{"compound": "HfZrO4", "space_group": "Pc", "system": "Sc on Hf's site next to a vacancy of O, on the O site with 2 Hf + 1 Zr neighbours at a mean 2.11 Å, net spin 1 μB at charge 0 and 0 μB at charge -1, in a metastable form at charge -1", "method": "HSE06 + one-dimensional multiphonon theory", "remark": "depends on where the coupling is taken; such values missed their lab check badly, and real capture can be far faster", "σ_n (direct multiphonon, 300 K, q = 0) [cm²]": 9.9e-15, "σ_n (direct multiphonon, 150 K, q = 0) [cm²]": 1.2e-14, "σ_n (direct multiphonon, 450 K, q = 0) [cm²]": 9.3e-15, "electron capture coefficient C_n at 300 K by direct multiphonon capture, initial charge state 0 [cm³/s]": 8.6e-08, "activation energy of the electron capture cross-section near 300 K, charge state 0 [eV]": 0.00}
{"compound": "gaseous SiHCl2Br", "system": "name: bromodichlorosilane", "method": "G0W0@ωB97X-D3(BJ)//ωB97X-D3(BJ)", "remark": "not checked against measurements", "IE of occupied level 8, numbered from the top with degenerate levels merged [eV]": 24.6, "IE of occupied level 9, numbered from the top with degenerate levels merged [eV]": 25.6, "IE of occupied level 10, numbered from the top with degenerate levels merged [eV]": 26.5}
{"compound": "TiSi (titanium monosilicide)", "space_group": "Pnma, orthorhombic", "system": "Ni(Ti) center", "method": "RPBE on r2SCAN geometries", "remark": "not checked against measurements", "heat of solution of nickel (references: bulk Ni and bulk Ti) [eV]": 2.13}
{"compound": "Si-terminated C49-TiSi2(021) with subsurface interstitial H", "system": "axes a < c < b, the most weakly bound atom of an adsorbed layer of 9.8 H atoms/nm² (8 per cell), with the others left on the surface, most stable site 2.37 to 4.73 Å deep", "method": "rev-vdW-DF2", "remark": "the real surface would probably be partly covered by its own adatoms; metastable, as a structure with another adatom moved lies lower", "vibrational wavenumber of H in the frozen host (lowest of its three modes) [cm^-1]": 857, "wavenumber ν̃ of the second highest of three localised hydrogen vibrations in a static lattice [cm^-1]": 945, "H vib. freq. (fixed host, max. of 3 modes) [cm^-1]": 1229}
{"compound": "amorphous Ga-Zn mixed oxide with a molar Ga-to-Zn ratio of 1:1", "system": "H atom (of a hydroxyl; nearest O at 0.993 and 1.69 Å; its O has Zn at 1.91 Å (which has 4 O), Zn at 1.99 Å (4 O), Ga at 2.35 Å (5 O)) at interstitial H (charge +1; as a hydroxyl; nearest metals Zn at 2.2 Å, Zn at 2.5 Å, Ga at 2.7 Å, Zn at 2.7 Å and Ga at 2.8 Å)", "method": "LAK on r2SCAN geometries", "remark": "such values missed their lab check, which had only other elements; a learned potential made the glass; includes a lasting rearrangement of the glass", "²H NMR quadrupolar coupling parameter C_Q [MHz]": 0.208, "asymmetry η_Q of the quadrupole coupling tensor": 0.08}
{"compound": "O dangling bond with a single Si backbond near the SiO2/Si-strained Si0.5Ge0.5(001) interface", "system": "5.3 Å into the amorphous SiO2 from interface 1, total charge 0, reaction: O-H + H′2 → O-H′ + HH′", "method": "r2SCAN + harmonic transition-state theory", "remark": "one path at one site in one model; the reactants have a lower arrangement; only H's modes are counted; no tunnelling; the same calculation in HSE06 missed its lab check", "forward-rate isotope ratio, H over D, at T = 125 °C": 3.2, "forward-rate isotope ratio, H over D, at T = 400 °C": 2.6}
{"compound": "ZrSiO4 (zirconium(IV) silicate)", "space_group": "I4_1/amd, tetragonal", "system": "Va(O)–Va(O) center, charge -2, atom: Zr with 5 O at 2.14 to 2.52 Å and 1 Si at 2.69 Å, 1.7 Å from the defect", "method": "HSE06 ΔSCF on r2SCAN geometries", "remark": "such values missed their lab check, which had only other elements", "Zr 3d XPS chemical shift relative to the defect-free host [eV]": -3.73}
{"compound": "p(2×2)-reconstructed Ge(100) slab (initially adsorbate-free, tilted dimers) with F added at a surface density of 12.5 nm⁻²", "system": "recoil ejection of GeF from the surface, kick along the outward normal to the group GeF as a whole, which has 2 Ge-Ge and 2 Ge-F bonds to the surface and whose Ge lies 1.73 Å below the highest atom, 1.28 nm² cell at 0 K", "method": "PBEsol on r2SCAN geometries", "remark": "the same calculation in r2SCAN missed its lab check on differences between elements' cohesive energies", "energy to remove a neutral GeF fragment to infinity without any relaxation [eV]": 5.05}
{"compound": "decomposition step of surface-bound cyclic CCCH2CHCHCHCHCH to cyclic CCCH2CHCCHCHCH plus adsorbed H on Rh(100)", "method": "r2SCAN+rVV10//rev-vdW-DF2", "remark": "not checked against measurements", "ΔE of reaction with adsorbates at infinite separation [eV]": -0.04}
{"compound": "gas-phase ligand exchange Mo(CH2CHCH2)Cp(CO)2 + SiH3N(CH3)2 → Mo(N(CH3)2)Cp(CO)2 + SiH3CH2CHCH2", "method": "r2SCAN-D4//ωB97X-D3(BJ)", "remark": "not checked against measurements; a lower saddle may exist", "ΔH‡(298 K) relative to separated reactants on the singlet surface [kJ mol⁻¹]": 185.6}
{"compound": "cluster of 6 Sn atoms on Pt(111)", "system": "unreacted with the surface", "method": "r2SCAN+rVV10", "remark": "this method missed its lab check; a larger cell may hold a lower, longer shape; the program warned about an electronic state", "flat-lying to heaped or upright conversion energy [eV]": 1.80}
{"compound": "Mo(110) with no preadsorbed species", "system": "band of the C-H stretch of CH3 bonded to Al and Mo (the higher in wavenumber of 2 such; one mode per cell) at the reacting site after the step AlMe3 → AlMe2* + Me*, 1.1 nm² cell", "method": "r2SCAN+rVV10", "remark": "the product may have lower forms", "average bond length for the stretching mode [Å]": 1.096, "longitudinal Cartesian force constant between the bonded atoms [eV/Å²]": 29.8}